DFT results

compound, case, functional, remark, "pseudocubic lattice parameter, shortest axis [Å]", second-longest pseudocubic lattice parameter [Å], longest pseudocubic lattice parameter [Å]
P21/c HfO₂ co-doped with 3.12% Al on the cation sublattice and 1.56% H on the anion sublattice, "stress-free, Hf₃₁AlO₆₃H SQS supercell, one configuration", DFT-HSE06, not checked against measurements, 5.123, 5.159, 5.307
Be-doped polar orthorhombic ZrO₂ (Pca2₁) with Be on 3.12% of cation sites and charge-compensating vacancies on 1.56% of O sites, "coherent with the (111) plane of the polar phase at +2% biaxial strain, in its own most stable orientation, one SQS supercell (Zr₃₁BeO₆₃)", r2SCAN+rVV10, not checked against measurements, 5.099, 5.119, 5.314
antipolar orthorhombic (Pbca) HfO2 with N on 3.12% of the anion sites and compensating vacancies on 1.56% of the O sites, "clamped to the polar phase's (111) plane at +2% biaxial strain, in its own lowest orientation, Hf32O61N2 cell", r2SCAN+rVV10, not checked against measurements, 5.045, 5.112, 5.258
Ga-doped polar orthorhombic ZrO₂ (Pca2₁) with Ga on 12.5% of cation sites and charge-compensating vacancies on 3.12% of O sites, "coherent with the (001) plane of the polar phase at +2% biaxial strain, in its own most stable orientation, one SQS supercell (Zr₂₈Ga₄O₆₂)", DFT-r2SCAN, not checked against measurements; the best-oriented polar phase is strongly distorted, 5.003, 5.155, 5.389